Simulation summary

With r2SCAN, we obtain for an O atom (bonded to 1 In and 2 Ga; 3.84 Å from the defect) at an O vacancy holding one H (charge +1; as H on metal; the missing O was bonded to 3 Ga; nearest metals Ga at 1.8 Å, Ga at 2.0 Å, Ga at 2.1 Å, Ga at 2.8 Å and Ga at 3.4 Å) in amorphous In-Ga-Zn oxide (In:Ga:Zn = 1:4:1) (remark: such values missed their lab check; a learned potential made the glass) a quadrupole coupling C_Q of ¹⁷O of 4.03 MHz and a field-gradient asymmetry η of 0.65.
Calculations on B migration by the interstitial mechanism in TiSi2 in Fddd with r2SCAN+rVV10 on rescaled r2SCAN geometries (remark: not checked against measurements) yield a migration barrier for diffusion in three dimensions (without zero-point energy) of 2.03 eV and a migration barrier for diffusion in three dimensions (with zero-point energy from r2SCAN) of 2.01 eV.